Compound & Symmetry & System & Method & Remark & Result \\
\hline
4H-silicon carbide & No. 186 & P incorporated on the Si sublattice complexed with Sc incorporated on the Si sublattice, 4H polytype, charge +1, spin 1/2, on the quasi-cubic site of Si and the quasi-cubic site of Si, about C1 symmetry, nucleus: C with 3 Si at 1.86 to 1.88 Å and 1 Sc at 2.15 Å, with the most spin & PBEsol on HSE06 geometries & - & isotropic ¹³C hyperfine coupling a 31.2 MHz; axial ¹³C hyperfine coupling b (A∥ = a + 2b) 31.5 MHz; net spin on the atom (in its Voronoi cell) 0.331 electrons \\
diamond (carbon) & - & As at a substitutional site complexed with a native C interstitial, charge 0, spin 1/2, about Cs symmetry, nucleus: C with 3 C at 1.40 to 1.45 Å and 1 As at 1.81 Å, 1.4 Å from the atom with the most spin & r2SCAN on HSE06 geometries & its atoms moved far from the named sites; in a test radical the isotropic part was over 25% off the all-electron value & isotropic ¹³C hyperfine coupling a -31.0 MHz; axial ¹³C hyperfine coupling b (A∥ = a + 2b) -1.22 MHz \\